compound  space group  functional  energy of mixing from TaWS4 and NbWS4 in the Cm structure [meV/atom]
TaNbW2S8  P1  optB88-vdW  -0.311